(CH<sub>3</sub>)<sub>3</sub>CN adsorbed on Mo(111) (1.55 nm² cell) was studied in rev-vdW-DF2 (remark: not checked against measurements), where its average formation energy per adsorbate at a coverage of 4.5 nm⁻², relative to gas-phase CH<sub>4</sub>, NH<sub>3</sub> and H<sub>2</sub> equals 2.17 eV.
Within RPBE//rev-vdW-DF2, atomic hydrogen overlayer on the copper (111) surface (0.9 nm² cell) is found to have a ΔE<sub>f</sub> per adsorbate at 15.5 nm^-2 vs. H<sub>2</sub>(g), mean of -0.02 eV and a ΔE<sub>f</sub> per adsorbate at 17.7 nm^-2 vs. H<sub>2</sub>(g), mean of 0.02 eV.
Within RPBE//rev-vdW-DF2, an adlayer of C2H5 on Pt(111) (1.29 nm² cell) is found to have an average formation energy per adsorbate at a coverage of 0.8 nm⁻², relative to gas-phase CH<sub>4</sub> and H<sub>2</sub> of 1.46 eV, an average formation energy per adsorbate at a coverage of 3.1 nm⁻², relative to gas-phase CH<sub>4</sub> and H<sub>2</sub> of 1.53 eV, an average formation energy per adsorbate at a coverage of 3.9 nm⁻², relative to gas-phase CH<sub>4</sub> and H<sub>2</sub> of 1.59 eV, an average formation energy per adsorbate at a coverage of 4.7 nm⁻², relative to gas-phase CH<sub>4</sub> and H<sub>2</sub> of 1.64 eV, an average formation energy per adsorbate at a coverage of 5.4 nm⁻², relative to gas-phase CH<sub>4</sub> and H<sub>2</sub> of 1.72 eV and an average formation energy per adsorbate at a coverage of 6.2 nm⁻², relative to gas-phase CH<sub>4</sub> and H<sub>2</sub> of 1.94 eV.
atomic carbon overlayer on the nickel (111) surface (0.85 nm² cell) was studied in optB88-vdW//rev-vdW-DF2 (remark: not checked against measurements; the surface itself rearranges; lies above a mixture of thinner and denser layers in rev-vdW-DF2), where its average formation energy per adsorbate at a coverage of 7.1 nm⁻², relative to gas-phase CH<sub>4</sub> and H<sub>2</sub> equals 1.64 eV.
Within rev-vdW-DF2, an adlayer of acac on the Ni/Si-terminated NiSi(111) surface (1.16 nm² cell, acac: acetylacetonate) (remark: not checked against measurements; lies above a mixture of thinner and denser layers in rev-vdW-DF2) is found to have an average formation energy per adsorbate at a coverage of 3.5 nm⁻², relative to gas-phase CH<sub>4</sub>, H<sub>2</sub>O and H<sub>2</sub> of 4.02 eV.
an adlayer of (CH<sub>3</sub>)<sub>3</sub>CN on the Si-terminated (10-12) surface of NbSi<sub>2</sub> (2.05 nm² cell) was studied in r2SCAN+rVV10//rev-vdW-DF2 (remark: not checked against measurements; lies above a mixture of thinner and denser layers in rev-vdW-DF2), where its average formation energy per adsorbate at a coverage of 3.4 nm⁻², relative to gas-phase CH<sub>4</sub>, NH<sub>3</sub> and H<sub>2</sub> equals 2.36 eV.
N(CH<sub>3</sub>)<sub>2</sub> adsorbed on Ni-terminated δ-Ni<sub>2</sub>Si(100) (axes b < a < c) (1.05 nm² cell) was studied in r2SCAN+rVV10//rev-vdW-DF2 (remark: not checked against measurements), where its average formation energy per adsorbate at a coverage of 5.7 nm⁻², relative to gas-phase CH<sub>4</sub>, NH<sub>3</sub> and H<sub>2</sub> equals 1.72 eV.
CH<sub>3</sub>O-covered Si/Ti-terminated C54-TiSi<sub>2</sub>(131) (a < b < c setting) (1.11 nm² cell) was studied in RPBE//rev-vdW-DF2 (remark: not checked against measurements), where its average formation energy per adsorbate at a coverage of 0.9 nm⁻², relative to gas-phase CH<sub>4</sub>, H<sub>2</sub>O and H<sub>2</sub> equals -0.09 eV, its average formation energy per adsorbate at a coverage of 2.7 nm⁻², relative to gas-phase CH<sub>4</sub>, H<sub>2</sub>O and H<sub>2</sub> equals -0.08 eV, its average formation energy per adsorbate at a coverage of 5.4 nm⁻², relative to gas-phase CH<sub>4</sub>, H<sub>2</sub>O and H<sub>2</sub> equals 0.43 eV, its average formation energy per adsorbate at a coverage of 6.3 nm⁻², relative to gas-phase CH<sub>4</sub>, H<sub>2</sub>O and H<sub>2</sub> equals 0.56 eV, its average formation energy per adsorbate at a coverage of 9.0 nm⁻², relative to gas-phase CH<sub>4</sub>, H<sub>2</sub>O and H<sub>2</sub> equals 0.90 eV and its average formation energy per adsorbate at a coverage of 10.0 nm⁻², relative to gas-phase CH<sub>4</sub>, H<sub>2</sub>O and H<sub>2</sub> equals 1.16 eV.